First-principles data

[DFT (LDA)] AgCu5Sn2 (Pmm2, No. 25), Sb substituting for Sn (Sb_Sn) (site 2 of 2), Sb doping level: 12.5%: density of electronic states g(E) within roughly 0.4 eV on either side of the Fermi level = 0.244 states/eV per atom
[DFT-PBEsol] CrNSiTi (R3m, No. 160): formation energy = -0.82 eV atom⁻¹